DD-RSH-CAM with spin-orbit coupling predicts that AgZn2InSe4 in I-42m has a calculated band-gap energy of 1.86 eV. hybrid DFT (HSE06) gives Na2Si2S5 in Cmcm a calculated band-gap energy of 4.50 eV.